Formula  Space group  Case  Method  Remark  ΔH_f [eV/atom]  observed
Br2 I2 Pb1 Rb2  I4/mmm  -  PET-OMAD-S (machine-learned potential)  -  -1.36  -
Fe3Zn  Fm-3m  -  optPBE-vdW  -  0.07  -
As4 Be1 Si2 Sn1  I-4  -  GGA-PBEsol  -  0.08  -
Co3 Lu2 Ni1 Si4  Ibam  Ibam order with 25% unlike pairs  r²SCAN+rVV10  doubtful: it includes the strain energy of another functional's geometry  -0.80  -
C2H7N3O2  P-1  -  r²SCAN  doubtful: it includes the strain energy of another functional's geometry  -0.23  -
Ca4 N2 Se1  Cmcm  -  vdW-DF2  doubtful: it includes the strain energy of another functional's geometry  -1.32  -
Li1 S1  F-43m  -  RPA@r²SCAN  -  -0.47  -
Cr2 Ni1 S4  C2/m  -  r²SCAN  doubtful: it includes the strain energy of another functional's geometry  -0.76  -
Co1 Ga1 Ni1 Pt1  P4/nmm  -  MACE-MPA-0 (machine-learned potential)  -  -0.25  -
HfPd5Al4  P4/mmm  -  r²SCAN  -  -0.84  -
Ni7 Pt1 Sn8  P-3m1  -  SevenNet-0 (machine-learned potential)  -  -0.30  -
B3 Cs1 S5  P1  -  r²SCAN-L  doubtful: it includes the strain energy of another functional's geometry  -0.77  -
Bi1 Th1  Imma  -  r²SCAN-L  doubtful: it includes the strain energy of another functional's geometry  -0.33  -
C1 Ta1 Zr2  Cmmm  -  PET-OMat-S (machine-learned potential)  -  -0.31  -
Hf3ScP2  P-4m2  -  HSE  doubtful: it includes the strain energy of another functional's geometry  -0.94  -
B1 Cu1 Ti1  P-3m1  -  DFT-LDA  doubtful: it includes the strain energy of another functional's geometry  -0.45  -
Ag8 Ti1 Zr1  C2/m  -  GGA-PBEsol  -  -0.02  -
Bi2 Cs1 In4 Li1  P3m1  -  MACE-MPA-0 (machine-learned potential)  -  -0.15  -
Bi3 O2 S3  I4/mmm  -  r²SCAN+D3(BJ)  -  -0.88  -
Au1 Ta4  Fmmm  -  PET-OMat-S (machine-learned potential)  -  -0.06  -
Mg1 Ni2  Fd-3m  -  WC  -  -0.22  Mg1 Ni2 (P63/mmc): formation enthalpy = -55.2 kJ/mol, or -0.191 eV/atom
Au2 Mg1 Zn1  P4/mmm  -  GGA-PBEsol  -  -0.42  -
Au2 Cu1 Sn4  C2/m  -  BEEF-vdW  doubtful: it includes the strain energy of another functional's geometry  -0.04  -
In2 P1 Sb1  Pmc21  -  PET-MAD-S 1.6 (machine-learned potential)  -  -0.26  -